| Compound | Symmetry | Case | Method | Remark | Result |
|---|---|---|---|---|---|
| hydroxylated α-Al2O3(0001), with 15.3 bridging OH per nm² | - | band of the Al-O stretch of OH bonded to two Al (3 modes per cell) at the reacting site after the step O-H* + Hf(MeCp)2Me(OMe) → O-Hf(MeCp)2(OMe)* + CH4, 1.4 nm² cell | rev-vdW-DF2 | such values missed their lab check in r2SCAN+rVV10; the product may have lower forms | harmonic vibrational frequency (intensity-weighted average) 703 cm-1 |
| H-covered Ge(001)-2×1, with its top layer of Si | - | band of the twist of SiH2 bonded to two Ge (2 modes per cell) at the reacting site before the step H* + H* → H2(g) (with both atoms from the first of two neighbouring top atoms that aren't dimerised (SiH-H and SiH-H); each site atom also has an outer H), 2.6 nm² cell | PBEsol | - | harmonic vibrational frequency (intensity-weighted average) 572 cm-1 |
| β-Si<sub>3</sub>N<sub>4</sub>(0001) covered with NH<sub>2</sub> (6.0 nm⁻²) and NH (6.0 nm⁻²) | - | band of the Mo-F stretch of F bonded to Mo (2 modes per cell) at the reacting site after the step N-MoF5* + N2H4 → N-MoF4(NHNH2)* + HF (earlier: MoF6 binds at N-H and loses F as HF; one surface proton had also moved), 1.5 nm² cell | rev-vdW-DF2 | such values missed their lab check in r2SCAN+rVV10; the product may have lower forms; less sure, as it couples to atoms that were held | harmonic vibrational frequency (intensity-weighted average) 530 cm-1 |
| alpha-quartz silica | P3<sub>2</sub>21 | Al-Cu pair (Al<sub>Si</sub>–Cu<sub>i</sub>), charge 0, C1 symmetry, local vibrational mode: the only one, mostly of atoms other than the defect's Al, in a phonon gap | RPBE at r²SCAN's lattice | its lab check passed, but had no case like this | harmonic wavenumber ν̃ 957 cm-1 |
| Si(100)-(2×1)-H phase with all dimers doubly occupied as H–Si–Si–H | - | gain peak (mostly the symmetric C-H stretch of CH3 bonded to C) in the infrared difference spectrum (after less before, reacting groups only, field normal to the surface, 20 cm-1 line width) of the step Si-H* + Si(nPr)Cl3 → Si-Si(nPr)Cl2* + HCl, 1.2 nm² cell | r²SCAN+rVV10 | the product may have lower forms | band position (harmonic approximation) 3010 cm-1 |
| monoclinic hafnia | P2<sub>1</sub>/c | Ba-C pair (Ba<sub>Hf</sub>–C<sub>O</sub>), charge +2, at a 3-fold site of O, C1 symmetry, local vibrational mode: the 2nd highest of 3, mainly a stretch of O-C | PBEsol at r²SCAN's lattice | its lab check passed, but had no case like this; the structure may be metastable in r2SCAN | harmonic wavenumber ν̃ 1167 cm-1 |
| gaseous SbS2 | - | name: antimony disulfide | ωB97X-D3(BJ) | - | mode 1 harmonic frequency (3 modes sorted low to high) 132 cm-1; mode 2 harmonic frequency (3 modes sorted low to high) 416 cm-1; mode 3 harmonic frequency (3 modes sorted low to high) 469 cm-1 |
| saturated AlN(10-10) with one Al–NH<sub>2</sub> bond per topmost Al and one N–H bond per topmost N | - | band of the rock of CH3 bonded to N (mixed with the Hf-N stretch of N bonded to two C and Hf; the 3rd highest in wavenumber of 3 such; one mode per cell) at the reacting site after the step N-H* + Hf(NMe2)4 → N-Hf(NMe2)3* + HNMe2, 0.9 nm² cell | PBEsol | the product may have lower forms | band position (harmonic approximation) 514 cm-1 |
| H-covered 3C-SiC(001)-2×1 | - | band of the bend of SiH bonded to two C and Si (the higher in wavenumber of 2 such; 3 modes per cell) at the reacting site before the step CH3(g) + H* → CH4(g) (at a surface Si atom), 1.5 nm² cell | rev-vdW-DF2 | less sure, as it couples to atoms that were held | harmonic vibrational frequency (intensity-weighted average) 722 cm-1 |
| wurtzite gallium nitride | - | B-H pair (B<sub>Ga</sub>–H<sub>i</sub>), charge +1, Cs symmetry, local vibrational mode: the 2nd highest of 13 | PBEsol at r²SCAN's lattice | - | harmonic wavenumber ν̃ 943 cm-1 |